Simulation summary

- Mg3Be3Zn2S8 in C2/m: r2SCAN volume 17 Å^3/atom
- NbZr3Se8 in Pmm2, on the lattice of NbMo3Se8: GFN1-xTB (tight binding) (remark: doubtful: it relaxed to a cell whose proportions differ from the given one's by over 8%) theoretical energy gap 0.0 eV
- Sb2AsPSe8, ultrathin sheet: r2SCAN+D4 ionization energy 5.4 eV
- Mn2PdCdSb2 in Pm: PBE (remark: doubtful: the cells may differ in a second way, such as a distortion that only some of them made, so their differences needn't come from the stated change) volume 21 Å^3/atom
- Ta3N5 in Cmcm, -3.6% biaxial strain in the (001) plane: PBE longest center-to-vertex distance in the N coordination polyhedron 2.254 angstrom, ε_zz (z normal to the (001) plane) 3.195 %
- NiAuSi4 in P4/mmm, at 1.5 GPa: PBE a-axis lattice constant 3.893 angstrom, lattice parameter c 6.195 angstrom, D_calc 6.510 g/cm3, avg. NN distance r_NN 2.414 angstrom, distance from gold to the closest atom in its first coordination shell 2.607 angstrom, longest center-to-vertex distance in the Au coordination polyhedron 2.607 angstrom
- ordered In0.5Ga0.5Te in I222, +2% biaxial strain in the (010) plane: r2SCAN+SOC strain energy 3.427 meV/atom, average in-plane stress (σ_xx + σ_yy)/2 (tensile > 0) 0.854 GPa
- ordered Mg0.4Zn0.6O in I-4m2, +0.75% uniaxial strain along [001]: PBEsol volume 12 Å^3/atom
- ordered Hf0.75Zr0.25O2 in P4/mmm: GLLB-SC (remark: doubtful) hole eff. mass (directional harmonic avg.) 0.846 m_0
- AlB2N3 in Cmc2_1, at 4 GPa: optB88-vdW conduction-band effective mass 0.90 m_0
- ordered Ga0.4Al0.6Sb in Imm2: r2SCAN volume 29 Å^3/atom
- CuSn5O6 in P4mm, -2.4% biaxial strain in the (001) plane: rev-vdW-DF2 ε_zz (z normal to the (001) plane) 2.228 %